crystal  space group  functional  mean distance from Pd to its 11 nearest neighbours [Å]
monoclinic Pd3Ni3Ge2Si  No. 6  PBEsol  2.692